Calculated properties

a mean-field microkinetic model on RPBE//rev-vdW-DF2 (worse than guessing on published processes) run on thermal ALD of NiSi on Ni/Si-terminated NiSi(111) from NiCp(NO), then Si2Cl6, then H2, doses: 10 Pa for 2 s then 100 Pa for 10 s then 100 Pa for 10 s, with 5 s purges (remark: this model missed its lab check; the model has no sink for the precursor's carbon, so any that stays limits growth; saturation is unsure, as dense layers rebuild the surface; no growth of NiSi, with solid C favoured; that may be false, as this functional puts deposition too far uphill; not yet steady) finished: net Ni GPC at 300 °C = 0.13 atoms/nm², net Si GPC at 300 °C = 0.00 atoms/nm²
a mean-field microkinetic model on r²SCAN+rVV10//rev-vdW-DF2 (worse than guessing on published processes) run on thermal ALD of NiSi2 on Si-terminated NiSi2(111) from Ni(tmeda)Cl2, then SiH3Cl, doses: 10 Pa for 2 s then 100 Pa for 10 s, with 5 s purges, tmeda: tetramethylethylenediamine (remark: this model missed its lab check; growth from the precursor alone may be false; the model has no sink for the precursor's carbon, so any that stays limits growth; some by-products' volatility is assumed; the precursor may be bound too weakly, as this method favours another spin; saturation is unsure, as dense layers rebuild the surface; no growth of NiSi2; that may be false, as this functional puts deposition too far uphill; not yet steady) finished: net Ni GPC at 200 °C = 0.047 atoms/nm², net Si GPC at 200 °C = 0.035 atoms/nm²
a mean-field microkinetic model on r²SCAN+rVV10//rev-vdW-DF2 (worse than guessing on published processes) run on thermal ALD of Ni2Si on Ni-terminated δ-Ni2Si(100) (axes b < a < c) from NiCp2, then SiH2I2, doses: 10 Pa for 2 s then 100 Pa for 10 s, with 5 s purges (remark: this model missed its lab check; the model has no sink for the precursor's carbon, so any that stays limits growth; some by-products' volatility is assumed; saturation is unsure, as dense layers rebuild the surface; no growth of Ni2Si, with solid SiC favoured; that may be false, as this functional puts deposition too far uphill) finished: net Ni GPC at 100 °C = 0.00 atoms/nm², net Si GPC at 100 °C = 0.00 atoms/nm², net Ni GPC at 200 °C = 0.048 atoms/nm², net Si GPC at 200 °C = 0.096 atoms/nm², net Ni GPC at 300 °C = 0.00 atoms/nm², net Si GPC at 300 °C = 0.00 atoms/nm²